First-principles data

Compound	Symmetry	System	Method	Remark	Surface energy σ [J/m²]
Ti₂VO₆ (001) surface	Pnnm	d_slab = 12.4 Å	PBEsol	-	1.58
Co₂NiAl₃ (112̄0) surface	P3m1	d_slab = 6.7 Å	HSE06	doubtful: it includes the strain energy of another functional's geometry	1.45